Computed values

Crystal  Space group  Case  Theory  Remark  Result
Hf4SiN2  Cmcm  In substituting for Si, 1 in 4  MS-B86bl  doubtful: it includes the strain energy of another functional's geometry  substitution energy 1.75 eV
MgCrPd₆  P4/mmm  neutral Pd vacancy (next to 4 Cr and 8 Pd), 32-atom supercell, referenced to the pure elements  HSE  doubtful: it includes the strain energy of another functional's geometry  formation energy 1.28 eV